DFT results

Compound, Space group, Case, Functional, Result
La2NiGa10(101) surface, I4/mmm, 12.7 Å thick, vdW-DF3-opt1, density of states within about 0.2 eV of the Fermi level 0.326 states/eV per atom
BiSbOS2, Cm, -, WC, volume 22 Å³/atom